Computed values

Ag2SnSSe2 (Cm, monoclinic), Ag-site Hg (Hg_Ag), 1 in 12 by LDA => calculated gap between filled and empty levels 0.000 eV
ordered Mg0.375Cd0.25Zn0.375Se (Pm, monoclinic), Zn-site Ga (Ga_Zn) (site 2 of 3), 1 in 6 by HSE06 => calculated gap between filled and empty levels 0.000 eV
Sn3S2Se4 (P-3m1, trigonal), S-site P (P_S), 1 in 8 by rev-vdW-DF2 (remark: doubtful: the moment doesn't fit the electron count, so bands are partly filled on this k-mesh) => calculated gap between filled and empty levels 0.000 eV
ordered PbS0.25Se0.5Te0.25 (P4/mmm, tetragonal), S-site As (As_S), 1 in 4 by SG4 => calculated gap between filled and empty levels 0.000 eV
rhombohedral BiAlO3, Bi-site Ni (Ni_Bi), 1 in 8 by PBEsol => calculated gap between filled and empty levels 0.000 eV
SrInP (P3m1, trigonal), neutral P vacancy (V_P), 27-atom cell by r2SCAN => calculated gap between filled and empty levels 0.000 eV
2H delafossite YCuO2, Y-site Ta (Ta_Y), 25% Ta by HSE06 => calculated gap between filled and empty levels 0.812 eV, net spin moment of the cell 0.000 μB, largest spin moment on one atom 0.001 μB
In6GaP6Sb (Cm), neutral Ga-on-In antisite (site 1 of 6), 42-atom cell by SCAN+rVV10 => calculated gap between filled and empty levels 0.000 eV
TiRhCuSn (F-43m, cubic), neutral Ti-on-Cu antisite defect (Ti_Cu), 32-atom cell by TPSSh (remark: doubtful: the moment doesn't fit the electron count, so bands are partly filled on this k-mesh) => calculated gap between filled and empty levels 0.000 eV, net spin moment of the cell 2.25 μB, largest spin moment on one atom 1.110 μB
IrN2 (iridium pernitride) (P21/c, monoclinic), Ir-site Ag (Ag_Ir), 1 in 16 by PBEsol => calculated gap between filled and empty levels 0.000 eV
RaIn2P2 (P63/mmc, hexagonal), neutral In self-interstitial (In_i), 30-atom cell by EV93 (remark: doubtful: the moment doesn't fit the electron count, so bands are partly filled on this k-mesh) => calculated gap between filled and empty levels 0.000 eV
clinopyroxene magnesium metagermanate (C2/c, monoclinic), Ge-site B (B_Ge), 12.5% B by PBEsol => calculated gap between filled and empty levels 0.146 eV
half-Heusler ScNiBi (F-43m), Pb substituting for Bi, 1 in 8 by LDA => calculated gap between filled and empty levels 0.000 eV
Cs2MoOBr5 (I4mm, tetragonal), O-site F (F_O), 1 in 4 by HSE06 => calculated gap between filled and empty levels 1.711 eV, net spin moment of the cell 1 μB, largest spin moment on one atom 0.719 μB
LiSnAs (R-3m, rhombohedral), neutral Sn vacancy (V_Sn), 24-atom cell by r2SCANh (remark: doubtful: the step to a band edge, which was taken from another method's bands, may not hold here) => calculated gap between filled and empty levels 0.000 eV
NbAs (niobium arsenide) (I41md, tetragonal), Nb-site Cd (Cd_Nb), 1 in 18 by N12 => calculated gap between filled and empty levels 0.000 eV